{"formula": "CsK2Br3 (010) surface", "sg": "Immm, orthorhombic", "case": "10.3 Å thick film", "xc": "DFT-PBEsol", "ionization energy [eV]": 5.83}
{"formula": "AgBO2", "sg": "I-42d", "xc": "SevenNet-l3i5 (machine-learned potential)", "volume [Å³/atom]": 9.5}
{"formula": "Au3Ag", "sg": "P63/mmc", "case": "(0001) surface, 4.8 Å film", "xc": "DFT-PBEsol", "remark": "doubtful", "work function [eV]": 5.32}
{"formula": "KBiSTe (11-20) surface", "sg": "R3m, rhombohedral", "case": "8.6 Å thick film", "xc": "DFT (LDA)", "ionization energy [eV]": 4.47}
{"formula": "MgAu8Al2", "sg": "C2/m", "case": "(001) surface, 12.4 Å film", "xc": "DFT-r2SCAN", "work function [eV]": 4.54}
{"formula": "ordered Hf0.5Ti0.5NiSi0.5Ge0.5", "sg": "Cm, monoclinic", "xc": "DFT-r2SCAN", "remark": "doubtful", "mean electron effective mass [m_e]": 0.79}
{"formula": "Ca2Cu4Zn3Al", "sg": "P-4m2, tetragonal", "xc": "optPBE-vdW", "density of states within about 0.4 eV of the Fermi level [states/eV per atom]": 0.438}
{"formula": "Mg3Pt12Ag", "sg": "P4/mmm, tetragonal", "case": "zinc incorporated on the magnesium sublattice (site 1 of 2), substitution level 1/6", "xc": "DFT-HSE06", "substitution energy [eV]": 0.97}
{"formula": "HfNi6Si4", "sg": "P-6m2", "case": "neutral Si vacancy (9-fold site), 33-atom cell, from the pure elements", "xc": "r2SCAN+rVV10", "formation energy [eV]": 2.97}
{"formula": "calcium titanate-type MgAl2O4", "case": "rhenium incorporated on the magnesium sublattice, substitution level 1/6", "xc": "DFT-r2SCAN", "substitution energy [eV]": 9.22}
{"formula": "V6CrGa", "sg": "Pm-3", "xc": "DFT-r2SCAN", "density of states within about 0.4 eV of the Fermi level [states/eV per atom]": 1.023}
{"formula": "Sc8P3S4", "sg": "C2/m, monoclinic", "case": "neutral scandium-site vacancy (next to 1 P and 4 S), calculated in a cell of 30 atoms", "xc": "DFT-PBEsol", "density of states within about 0.4 eV of the Fermi level [states/eV per atom]": 0.401}
{"formula": "Hf5MoCu2", "sg": "Fmmm, orthorhombic", "xc": "DFT-PBEsol", "calculated band gap [eV]": 0.00}
{"formula": "HfMo2N3", "sg": "P6322", "xc": "DFT-PBEsol", "bulk modulus [GPa]": 334}
{"formula": "Fe4Si5Ge3", "sg": "C2", "xc": "DFT-HSE06", "volume [Å³/atom]": 14.9}
{"formula": "La2Rh3ZnGe4", "sg": "P-4m2, tetragonal", "case": "neutral zinc-on-rhodium antisite defect (4-fold site), calculated in a cell of 30 atoms", "xc": "DFT-PBEsol", "density of states within about 0.4 eV of the Fermi level [states/eV per atom]": 0.536}
{"formula": "Mg3Zn4O7", "sg": "C2/m, monoclinic", "case": "neutral zinc-site vacancy (site 2 of 2), calculated in a cell of 28 atoms", "xc": "DFT-r2SCAN", "net spin moment of the cell [μB]": 2, "largest spin moment on one atom [μB]": 0.301}
{"formula": "Mn3WO6", "sg": "R3, rhombohedral", "case": "gold incorporated on the manganese sublattice (site 2 of 3), substitution level 1/12", "xc": "DFT-HSE06", "calculated gap between filled and empty levels [eV]": 1.959, "net spin moment of the cell [μB]": 16, "largest spin moment on one atom [μB]": 4.547}
{"formula": "IrRhZnGa (110) surface", "sg": "F-43m, cubic", "case": "6.3 Å thick film", "xc": "DFT-HSE06", "remark": "doubtful: it includes the strain energy of another functional's geometry", "surface energy [J/m2]": 1.97}
{"formula": "NaBaHgBi", "sg": "F-43m, cubic", "case": "neutral mercury-site vacancy, 32-atom cell, μ_i = μ_i(pure element)", "xc": "PET-MAD-S 1.6 (machine-learned potential)", "formation energy [eV]": 0.14}
{"formula": "Fe5Co3Pt2", "sg": "P4/mmm, tetragonal", "xc": "DFT-PBEsol", "lattice constant a [Å]": 2.734, "lattice constant c [Å]": 16.04, "density [g/cm³]": 11.72, "mean distance to the nearest neighbour [Å]": 2.487, "shortest distance between two atoms [Å]": 2.393}
{"formula": "ordered Hf0.5Ti0.5Br3", "sg": "P-31m, trigonal", "xc": "DFT-r2SCAN", "remark": "doubtful: the run may have ended in a false, metastable or unconverged electronic or spin state", "density of states within about 0.4 eV of the Fermi level [states/eV per atom]": 0.414, "spin polarisation near the Fermi level [%]": 68.28, "largest spin moment on one atom [μB]": 0.831}
{"formula": "D024 TiPt3", "sg": "P63/mmc, hexagonal", "xc": "rev-vdW-DF2", "density of states within about 0.4 eV of the Fermi level [states/eV per atom]": 0.576}
{"formula": "BaSiO3", "sg": "P212121", "case": "Lu substituting for Ba, 25% Lu", "xc": "r2SCAN+SOC", "calculated widest gap near the Fermi level [eV]": 3.892, "calculated gap between filled and empty levels [eV]": 0.000}